Computed values

Within r²SCAN, As5Ga5InP (space group #8) is found to have a mean interatomic distance between gallium and its 4 nearest neighbouring atoms of 2.453 Å.